Simulation summary

Formula; Symmetry; Method; Result
Rb2GaSb2; Pnma; r²SCAN+rVV10; "number of electrons in occupied 4p states per Rb atom 6.0; band center ε_4p − E_VBM of occupied Rb states -11.88 eV; number of electrons in occupied 4s states per Ga atom 1.2; band center ε_4s − E_VBM of occupied Ga states -6.40 eV; number of electrons in occupied 4p states per Ga atom 2.1; number of electrons in occupied 5s states per Sb atom 1.6"
Ag1 Si2 Y1; Cmcm, no. 63; DFT (r2SCAN); "number of electrons in occupied 4d states per Y atom 2.3; normalized first moment of the occupied Y 4d projected density of states about EF -2.85 eV; number of electrons in occupied 4d states per Ag atom 9.7; normalized first moment of the occupied Ag 4d projected density of states about EF -5.99 eV; number of electrons in occupied 3p states per Si atom 3.1; normalized first moment of the occupied Si 3p projected density of states about EF -4.09 eV"
Cs2 F4 Ge1; P21/m, no. 11; DFT (r2SCAN); "number of electrons in occupied 5p states per Cs atom 6.0; band center ε_5p − E_VBM of occupied Cs states -5.75 eV; number of electrons in occupied 4s states per Ge atom 1.5; band center ε_4s − E_VBM of occupied Ge states -3.48 eV; number of electrons in occupied 4p states per Ge atom 1.1; band center ε_4p − E_VBM of occupied Ge states -2.42 eV"
Fe1 Ga2 Hf3 Zr3; P-62m, no. 189; DFT (r2SCAN); "number of electrons in occupied 4s states per Ga atom 1.2; normalized first moment of the occupied Ga 4s projected density of states about EF -6.35 eV; number of electrons in occupied 4p states per Ga atom 2.5; normalized first moment of the occupied Ga 4p projected density of states about EF -2.01 eV"